First-principles data

Task: estimate the LDA result for perovskite MgGeO₃ in Pnma, orthorhombic ((001) plane strained biaxially by +1%, remaining dimensions unchanged).
Answer: elastic strain energy 2.885 meV per atom and mean in-plane normal stress in the tension-positive convention 5.009 GPa

Task: estimate the MACE-MPA-0 (machine-learned potential) result for Hf3GeO8 in P-4m2.
Answer: formation enthalpy -3.08 eV per atom

Q: What does r2SCAN give for PtPb2 in I4/mcm?
A: The bulk modulus K is 84 GPa.

Task: estimate the PBE result for a sheet of PdNb2S6 (+2.4% biaxial strain in its plane).
Answer: average nearest-neighbor distance 2.429 Å, out-of-plane distance between the outermost atoms 3.572 Å, minimum distance from Nb to its nearest neighbors 2.504 Å and d_max from Nb to its first coordination shell 2.640 Å

Task: estimate the RPBE result for alpha-LiAlO₂ (uniaxially strained by +2.4% along [11̄00], zero transverse strain).
Answer: calculated direct gap E_g,dir 5.992 eV

Task: estimate the PBE+D3(BJ) result for WReSe4 in P21/m.
Answer: V/N 20.2 A^3/atom

Task: estimate the HSE06@PBE result for ordered CsPbCl₁.₅I₁.₅ in Pmmm, orthorhombic.
Answer: calculated E_gap 1.90 eV

Task: estimate the r2SCAN result for a sheet of BiSnSbS4 (remark: doubtful).
Answer: ionization potential 5.92 eV

Task: estimate the PBE result for ScNbO₄ in Cmmm, orthorhombic.
Answer: d_max from Nb to its first coordination shell 2.025 Å

Task: estimate the LDA result for Sn2SSe in Pmn21.
Answer: calculated direct gap E_g,dir 0.755 eV

Task: estimate the PBE result for TiSn₃O₈ in Immm, orthorhombic (-3% strain applied along the [100] axis).
Answer: calculated E_gap 1.87 eV

Q: What does PBEsol give for BaGeP₂O₈ in C2/m, monoclinic (cell parameters taken from BaMoP₂O₈)?
A: The average nearest-neighbor distance is 1.687 Å and the avg. NN distance at the Ge site (6 neighbors) is 1.908 Å.

Q: What does LDA give for RuBr₃ in P6₃/mcm, hexagonal (biaxially strained by -2.4% in the (0001) plane)?
A: The average DOS within approximately ±0.2 eV of the Fermi level is 0.646 states/eV per atom, the elastic strain energy is 5.827 meV per atom and the mean in-plane normal stress in the tension-positive convention is -1.855 GPa.

Task: estimate the PBE result for Ag₂LiCl₂Br in P3m1, trigonal (biaxially strained by +3% in the (0001) plane).
Answer: V/N 22.3 A^3/atom

Q: What does PBEsol give for B₂NP in Cm, monoclinic (biaxially strained by +1.5% in the (001) plane)?
A: The directionally averaged hole effective mass (harmonic mean) is 0.396 m_e, the elastic strain energy is 5.954 meV per atom and the mean in-plane normal stress in the tension-positive convention is 7.470 GPa.

Task: estimate the SevenNet-0 (machine-learned potential) result for PtPd₄NiSi₃ in Pm, monoclinic (remark: doubtful: it relaxed to a cell whose proportions differ from the given one's by over 8%).
Answer: lowest optical phonon frequency at Γ (imaginary shown as negative) 46.60 1/cm